Computed values

Zr3TiN5 (space group C2/m); r2SCAN; formation energy -1.80 eV per atom
TiNb2Fe4Sn (space group P4/mmm, tetragonal); r2SCAN; formation energy -0.03 eV per atom
Cs3FeI5F (space group Pc); r²SCAN+U; formation energy -1.47 eV per atom
LaScHfO5 (space group Pbam, orthorhombic); r2SCAN; formation energy -3.79 eV per atom
Sr2CaSi2O7 (space group P-421m); r2SCAN; formation energy -3.25 eV per atom
PdTiS2 (space group C2/m); r²SCAN+rVV10; formation energy -1.14 eV per atom
Ga4O5 (space group Pnma, orthorhombic); r2SCAN; formation energy -1.92 eV per atom
ThTi2Fe9 (space group R-3m, rhombohedral); r2SCAN; formation energy -0.10 eV per atom